{"compound": "diamond cubic Si", "space_group": "#227", "system": "(Zn_Si–Cr_i) defect complex, net magnetization 4 μB (q = 0), 5 μB (q = -1)", "method": "HISS", "remark": "this method missed its lab check", "transition level above valence band (0/-1) [eV]": 1.05, "transition level below conduction band (0/-1) [eV]": 0.38}
{"compound": "Si0.5Ge0.5(100)-(2×1):Cl surface with one Cl bonded to each dimer atom", "system": "one impact of a neutral 50 eV Ar atom, θin = 0°, aimed 0.1 Å from the topmost atom, here Cl, along a line 0.10 Å from Cl 2.0 Å above the top and 0.75 Å from Ge in the top level, surface at 0 K, depth below the host's top atom, negative if above", "method": "r2SCAN molecular dynamics", "remark": "one trajectory, not a mean", "kinetic energy of the projectile (at 46.7 fs) [eV]": 1.43, "kinetic energy of the projectile (at 71 fs) [eV]": 1.42, "kinetic energy of the projectile (at 94.2 fs) [eV]": 1.42, "kinetic energy of the projectile (at 117.7 fs) [eV]": 1.42, "kinetic energy of the projectile (at 141 fs) [eV]": 1.43}
{"compound": "α-cristobalite SiO2(101) surface with 4.9 single silanol groups per nm²", "system": "band of the O-H stretch of OH bonded to Mo (one mode per cell) at the reacting site after the step O-MoCl3(OH)* + H2O → O-MoCl2(OH)2* + HCl (earlier: MoCl5 binds at O-H and loses Cl as HCl, then H2O replaces the grafted group's Cl with OH, releasing HCl), 1.6 nm² surface cell", "method": "r2SCAN+rVV10", "remark": "the product may have lower forms", "mean length of the stretching bonds [Å]": 0.969, "Cartesian force constant between the bond's two atoms (along the bond) [eV/Å²]": 46.8}
{"compound": "amorphous In-Ga-O with In:Ga = 1:2", "system": "O atom (bonded to 2 In and 2 Ga at 1.94 to 2.36 Å), undefected host, quenched structure no. 7", "method": "LAK on r2SCAN geometries", "remark": "such values missed their lab check; a learned potential made the glass; the sign means little, as η is near 1", "quadrupole coupling C_Q of ¹⁷O [MHz]": -2.24}